{"formula": "P6_3mc InN with a substitutional C_In concentration of 4.5×10²⁰ cm⁻³ (1.39% of In sites)", "case": "neutral dopants in periodic images, cell of undoped host at r2SCAN, Cs, no SOC", "xc": "LAK on r2SCAN geometries", "remark": "not checked against measurements", "ΔE of the lowest split CBM level (doped minus undoped) [eV]": -0.077, "fraction of conduction-band-edge spectral weight in the lowest of the split levels [%]": 73, "energy of the second-lowest split conduction-band-edge level in the doped crystal relative to the undoped edge [eV]": 0.032, "CB-edge spectral weight in the 2nd-lowest split level [%]": 23}
{"formula": "I-substituted 2H-WS₂ (P63/mmc, 6.25% of the S sublattice, 2.3×10²¹ dopants/cm³)", "case": "layered bulk, neutral dopants in a periodic supercell, undoped r2SCAN+rVV10 lattice parameters, without SOC", "xc": "LAK on r2SCAN+rVV10 geometries", "remark": "not checked against measurements", "ΔE of the lowest split CBM level (doped minus undoped) [eV]": -0.495, "fraction of conduction-band-edge spectral weight in the lowest of the split levels [%]": 28, "energy of the second-lowest split conduction-band-edge level in the doped crystal relative to the undoped edge [eV]": -0.144, "CB-edge spectral weight in the 2nd-lowest split level [%]": 55}
{"formula": "O-doped BAs (F-43m, 3.12% of As sites substituted, 1.1×10²¹ cm⁻³)", "case": "periodic impurities in the neutral charge state, lattice vectors from r2SCAN before doping, defect point group C2v, SOC off", "xc": "r²SCAN", "remark": "not checked against measurements; another form is close in energy, and other methods may prefer it; the conduction band edge is ill-defined", "energy shift of the lowest minority-spin split CBM level relative to the undoped host [eV]": -0.292, "spectral weight of the lowest level of the split conduction band edge (minority spin) [%]": 31, "shift due to doping of the second-lowest minority-spin level arising from the splitting of the conduction band minimum (CBM) [eV]": 0.068, "spectral weight of the second-lowest-energy component of the split conduction band minimum in the minority-spin channel [%]": 21, "minority-spin ΔECB of the third-lowest split conduction band edge level on doping [eV]": 0.364, "spectral weight of the third-lowest component of the split conduction band edge, spin minority [%]": 43}
{"formula": "S-substituted 2H-MoSe₂ (P63/mmc, 6.25% of the Se sublattice, 2.0×10²¹ dopants/cm³)", "case": "layered bulk, neutral dopants in a periodic supercell, undoped r2SCAN+rVV10 lattice parameters, without SOC", "xc": "r2SCAN on r2SCAN+rVV10 geometries", "remark": "not checked against measurements", "ΔE of the lowest split CBM level (doped minus undoped) [eV]": 0.008, "fraction of conduction-band-edge spectral weight in the lowest of the split levels [%]": 88, "energy of the second-lowest split conduction-band-edge level in the doped crystal relative to the undoped edge [eV]": 0.067, "CB-edge spectral weight in the 2nd-lowest split level [%]": 7}